Computed values

Compound  Symmetry  System  Theory  Remark  Result
Ir3Mo2B5 (010)  Imm2  -  r2SCAN  -  surface energy 2.90 J/m2
CsTi2SbO6  P63  (11-23) surface  r2SCAN  -  surface energy 0.44 J/m2
Ru3ThSi2  P63/mcm  -  r2SCAN  -  net magnetic moment 0.00 μB/atom
GaZnPS  R3m  -  r2SCAN  -  net magnetic moment 0.00 μB/atom
TiP2O7  Pc  gap: HSE06, wavelength: 589, thickness: 500  r2SCAN+rVV10 with independent particles and HSE06's gap, at 589 nm  -  refractive index at 589 nm, if that lies below the direct gap 1.71; birefringence at 589 nm, if that lies below the direct gap 0.166
CaWB4  Pbam  -  r2SCAN  -  formation energy -0.38 eV/atom
Tc7Ni  P-3m1  -  r2SCAN  -  formation energy -0.02 eV/atom
Nd4Na5Ge4O16F  I-4  -  r2SCAN  4f levels left out  calculated band gap 4.59 eV
Fe6TbGe4 (10-11)  R-3m  -  r2SCAN  -  work function 3.47 eV
CH2O2F2·HF  P-1  -  HSE06  -  calculated least direct gap 9.17 eV
CoReTb (103)  Imma  -  r2SCAN  -  work function 3.72 eV
Ta3BaO8  Cmmm  -  r2SCAN  -  formation energy -3.12 eV/atom